At the r2SCAN with HSE06 band edges level, calcium-site lithium (LiCa) in CaAl<sub>2</sub>O<sub>4</sub> (P2<sub>1</sub>/m, #11) (optimal growth conditions for forming the defect) (remark: further charges may be stable) shows a midgap formation energy of 0.00 eV.

According to HSE06, germanium-vacancy-assisted migration of germanium-site tantalum in rutile GeO<sub>2</sub> (q = -3) has a migration energy barrier along the [0 0 1] direction of 4.12 eV and a highest saddle-point energy for solute jumps of 3.51 eV.

According to r2SCAN+rVV10 with HSE06 band edges, arsenic-site germanium (GeAs) in orthorhombic SiAs<sub>2</sub> (4h site at (0.1, 0.61, 0.5)) has an E<sub>ZPL</sub> (electron capture, initial charge 0) of 0.99 eV, a lattice relaxation energy for electron capture by the 0 charge state of 0.25 eV, an average phonon energy for electron capture in charge state 0 of 21 meV, a lower limit of the Huang-Rhys parameter for electron capture at q = 0 of 12.1, a classical nonradiative multiphonon (NMP) barrier for electron capture in charge state 0 of 0.55 eV and an emission maximum assuming radiative electron capture by a center of charge 0 of 0.74 eV.

At the r2SCAN+rVV10 with HSE06 band edges level, BaThBr<sub>6</sub> (Pmma, #51) (remark: only lower bounds) shows a depth of the n-type pinning level below E<sub>C</sub> of 0.24 eV.

At the r2SCAN with HSE06 band edges level, Cl on O's site in karrooite (MgTi2O5) (Cmcm) (site 8f at 0 0.05 0.11) (remark: further charges may be stable) shows an unpaired electron count at charge +1 of 0.00 and an unpaired electron count at charge 0 of 1.

At the r²SCAN level, the B2 IrGa(110) surface (IrGa-terminated, with IrGa beneath) shows a vacuum work function of 5.05 eV.

At the r2SCAN with HSE06 band edges level, a hydrogen interstitial defect (H<sub>i</sub>) in MgPt<sub>3</sub>O<sub>6</sub> (Cmmm, #65) shows a (1+/0) donor level above the valence band of 1.20 eV and a (1+/0) donor level below the conduction band of 0.13 eV.

According to r²SCAN, a dilute B solute on Ge's site in Fe6Ge5 (C2/m) (remark: with a chemical potential of 0.0 eV for the replaced atom) has an enthalpy of solution from the pure element of 0.47 eV.

According to r2SCAN+rVV10 with HSE06 band edges, an arsenic-on-indium antisite (AsIn) in InAsS<sub>4</sub> (I-4, #82) has a (2+/1+) double donor level above the valence band of 0.78 eV, a (2+/1+) double donor level below the conduction band of 2.15 eV, a (1+/0) donor level above the valence band of 0.86 eV, a (1+/0) donor level below the conduction band of 2.08 eV, a (0/1-) acceptor level above the valence band of 2.39 eV and a (0/1-) acceptor level below the conduction band of 0.54 eV.

At the DD-RSH-CAM level, a selenium vacancy (VSe) in Tb<sub>3</sub>CuSiSe<sub>7</sub> (P6<sub>3</sub>, #173) (Wyck. 6c, x/a = 0.1, y/b = 0.58, z/c = 0.74) (remark: further charges may be stable; 4f levels left out) shows a (2+/0) transition level above the valence band of 1.19 eV and a (2+/0) transition level below the conduction band of 1.36 eV.

According to r²SCAN, the Sc<sub>3</sub>Ni<sub>4</sub>Si<sub>4</sub>(001) surface (Immm, #71) (ScSi<sub>2</sub>-terminated, with Sc beneath) has a vacuum work function of 4.40 eV.

At the r²SCAN level, the (010) surface of wolframite-type ScNbO4 (P2/c) (ending in 2 O over Sc) shows a direction-averaged surface stress (tensile positive) of 1.3 N/m.

According to DD-RSH-CAM, an arsenic vacancy (VAs) in Mg<sub>3</sub>As<sub>2</sub> (Ia-3, #206) (on the 8a site, fractional coordinates 0, 0, 0) has a (3+/2+) triple donor level above the valence band of 0.67 eV, a (3+/2+) triple donor level below the conduction band of 1.65 eV, a (2+/1+) double donor level above the valence band of 0.74 eV, a (2+/1+) double donor level below the conduction band of 1.58 eV, a (1+/0) donor level above the valence band of 2.05 eV and a (1+/0) donor level below the conduction band of 0.28 eV.

According to HSE06, the Pb<sub>3</sub>P<sub>2</sub>S<sub>8</sub>(100) surface (P2<sub>1</sub>3, #198) (terminated by S (out of 3 S), with S, Pb, 2 S (out of 3 S) and P beneath, from the bulk band edges) has a VBM depth below vacuum of 6.47 eV.

According to r2SCAN with HSE06 band edges, N on O's site in Bi6MgO8(SO4)2 (C2) (site 4c at 0.12 0.68 0.17) has a photoluminescence linewidth at 300 K for recombination of a conduction-band electron with the defect in charge state 0 of 0.73 eV.

At the r2SCAN with HSE06 band edges level, barium-site dysprosium (DyBa) in Ba<sub>4</sub>Zr<sub>3</sub>O<sub>10</sub> (I4/mmm, #139) (crystallographic site 4e at (0, 0, 0.3), synthesis conditions most favoring the defect) (remark: further charges may be stable) shows a formation energy in the +1 charge state with the Fermi level at the valence band maximum of -2.66 eV and a formation energy in the 0 charge state with the Fermi level at the valence band maximum of 2.02 eV.